Computed values

| Formula | Case | Method | max. AlF restoring force [eV/Å] | Δz of AlF at F_max [Å] | Polar emission angle of AlF on clearing the surface [degrees] | Lateral kinetic energy of AlF as it clears the surface [eV] | Kinetic energy of AlF in its center-of-mass frame as it clears the surface [eV] | Kinetic energy Ek of the slab as the AlF comes free of the surface [eV] |
|---|---|---|---|---|---|---|---|---|
| initially adsorbate-free Al(100) slab with F added at an areal density of 12.6 nm⁻² | recoil ejection of AlF from the surface, kick along the outward normal to the group AlF as a whole with ligands that it shared with its neighbours, which has 5 Al-F, 2 Al-Al and 1 F-Al bonds to the surface and whose Al lies 1.16 Å below the highest atom, 1.27 nm² cell at 0 K, one trajectory after a recoil of 13.35 eV | r²SCAN molecular dynamics | 8.51 | 0.61 | 52 | 0.48 | 0.86 | 2.52 |